{"compound": "organosilicate glass (SiCOH) with one methyl group to three Si (modelled as Si30C10O55H30)", "system": "reaction Si-CH3 + H2S → Si-SH + CH4 of one molecule with one Si-CH3 bond, at one 1.84 Å bond picked for a low product, with the attacked Si bonded to 3 O and 1 C, and the leaving C to 3 H and 1 Si at angles of 110°, 111° and 112° to the bond, at the transition state", "method": "r²SCAN+rVV10", "remark": "the glass is a bond-switching model", "imaginary wavenumber with the rest of the glass held still [cm-1]": 628, "distance from the attacked Si to the leaving C [Å]": 2.12, "distance from the attacked Si to the molecule's S [Å]": 2.53, "distance from the molecule's S to the transferred H [Å]": 1.82, "distance from the leaving C to the transferred H [Å]": 1.27}
{"compound": "ZnSe (F-43m) with I replacing 3.12% of the Se atoms (6.9×10²⁰ cm⁻³)", "system": "neutral dopants in a periodic supercell, undoped r2SCAN lattice parameters, without SOC", "method": "r2SCAN", "remark": "the same calculation in HSE06 missed its lab check; the sampled k-points may miss some valleys", "rise of the absorption edge (undoped host with as many electrons in jellium) [eV]": 1.274, "optical effective mass (undoped host with as many electrons in jellium) [m_e]": 0.390, "unscreened plasma energy (undoped host with as many electrons in jellium) [eV]": 1.56}
{"compound": "inward diffusion of N at the Ni/Si-terminated NiSi(010) surface", "system": "axes b < a < c, 1.7 N atoms/nm², from its most stable site up to 2.15 Å deep to that 2.15 to 4.3 Å deep", "method": "RPBE on rescaled rev-vdW-DF2 geometries", "remark": "not checked against measurements; a host atom moved far off its site; metastable, as a structure with a displaced host atom lies lower; the saddle leads to a state with a displaced host atom; not the effective barrier, as the route passes a lower minimum that would trap the atom", "energy of the saddle point relative to the starting site (without zero-point energy) [eV]": 0.88}
{"compound": "Ba-Ta co-doped m-HfO2 (P21/c), 6.25 cat% Ba and 12.5 cat% Ta", "system": "fully relaxed, single Hf26Ta4Ba2O64 SQS", "method": "r²SCAN+rVV10", "remark": "not checked against measurements", "energy relative to the polar Pca21 phase [meV per formula unit]": -45.2}
{"compound": "an O vacancy in amorphous In-Sn-Zn oxide (In:Sn:Zn = 4:1:1)", "system": "mean over sites", "method": "HSE06 (relaxed in HSE06) + transition-state theory with r²SCAN prefactors", "remark": "a learned potential made the glass; not checked against measurements; leaves out hops that are too fast for the theory, which lowers the mean", "log10 of the lowest-barrier hop's rate per second (charge +2, the vacancy moves, at 100 °C)": 3.7, "log10 of the lowest-barrier hop's rate per second (charge +2, the vacancy moves, at 250 °C)": 6.4, "log10 of the lowest-barrier hop's rate per second (charge +2, the vacancy moves, at 400 °C)": 7.9}
{"compound": "bare CoSi2(111), ending in a Si-Co-Si trilayer", "system": "surface Co atom (bonded to 7 Si, and to Cl of the adsorbate; 0.5 Å below the adsorbate-free surface's top heavy atom; one of 2 alike) beside reacted SnCl4 (split into Cl2Sn (on Co and Si) and 2 × Cl (on Co and Si)), coverage 0.91 per nm²", "method": "r²SCAN ΔSCF on r²SCAN+rVV10 geometries", "remark": "its lab check passed, but had no case like this; other products may be lower", "core-level Co 2p3/2 binding-energy shift (relative to the substrate's own line) [eV]": -0.22, "initial-state part of the Co 2p3/2 shift (relative to the substrate's own line) [eV]": -0.07, "final-state (screening) part of the Co 2p3/2 shift (relative to the substrate's own line) [eV]": -0.15}
{"compound": "monoclinic hafnium oxide", "system": "lithium-scandium pair (Li_{i}–Sc_{Hf}), charge +1, spin 1/2, about C1 symmetry, nucleus: O with 3 Hf at 2.03 to 2.18 Å, 2.79 Å from the atom with the most spin", "method": "PBEsol on HSE06 geometries", "remark": "the sign means little, as η is near 1", "quadrupole coupling eQVzz/h of ¹⁷O [MHz]": 1.00}
{"compound": "one adsorbed rhodium atom at a step with a triangular microfacet (B type) on the (111) surface of aluminum", "method": "RPBE", "remark": "the same calculation in r2SCAN+rVV10 missed its lab check on barriers; the adatom is metastable, as it's lower once it enters or rearranges the surface", "hopping barrier on the upper terrace [eV]": 0.163, "barrier for descending the step by a hop, from its upper edge [eV]": 0.468, "Ehrlich-Schwoebel barrier by a hop (descent saddle less terrace saddle) [eV]": 0.402, "barrier for descending the step by exchange, from its upper edge [eV]": 0.030, "Ehrlich-Schwoebel barrier by exchange (descent saddle less terrace saddle) [eV]": -0.036}
{"compound": "inward diffusion of C at the Si-terminated MnP-type RhSi(011) surface", "system": "b < a < c convention, C at 1.3 atoms/nm², from its ground-state adsorption site into its ground-state site within 2.15 Å", "method": "RPBE on rescaled rev-vdW-DF2 geometries", "remark": "not checked against measurements; a lower route may have been missed", "overall barrier (without zero-point energy) [eV]": 1.65}
{"compound": "bare Ir(111)", "system": "band of the rock of CH3 bonded to Ga (the 3rd highest in wavenumber of 3 such; one mode per cell) at the reacting site after the step GaMe3 → GaMe2* + Me*, 1.0 nm² cell", "method": "PBEsol", "remark": "not checked against measurements; the product may have lower forms", "infrared intensity (per cell, field normal to the surface) [km/mol]": 0.0}
{"compound": "AlCl3 adsorbed on Al-terminated γ-TiAl(110) precovered with 17.5 Al per nm²", "system": "1.37 nm² cell", "method": "rev-vdW-DF2", "shortest bond from adsorbate Al to surface Al [Å]": 2.54, "shortest bond from adsorbate Cl to surface Al [Å]": 2.36, "longest Al-Cl bond length within the adsorbate [Å]": 2.32}
{"compound": "surface reaction of adsorbed ZrBr4 with adsorbed H, giving adsorbed ZrBr3 and HBr, on the Al-terminated (110) face of D0₂₃-type ZrAl3", "method": "harmonic transition-state theory on r²SCAN+rVV10//rev-vdW-DF2", "remark": "the same calculation in rev-vdW-DF2 missed its lab check on barriers; the path's real top is probably higher; only an estimate, as no saddle converged", "log10 of the forward rate constant in s⁻¹ (200 °C, per site at unit coverages)": -11.5, "log10 of the forward rate constant in s⁻¹ (300 °C, per site at unit coverages)": -6.9, "log10 of the forward rate constant in s⁻¹ (400 °C, per site at unit coverages)": -3.6, "log10 of the backward rate constant in s⁻¹ (300 °C, per site at unit coverages)": 13.0}